First-principles data

| compound | symmetry | theory | result |
|---|---|---|---|
| CaAs2O6 | P-31m | optB86b-vdW | density 4.54 g/cm³; energy above competing phases -91 meV/atom |
| schafarzikite-type ZnSb2O4 | - | HSE06 hybrid DFT | calculated band gap 3.5 eV |